{"compound": "NbNiRhAl3", "space_group": "I4/mmm", "method": "PBEsol", "formation enthalpy [eV/atom]": -0.66}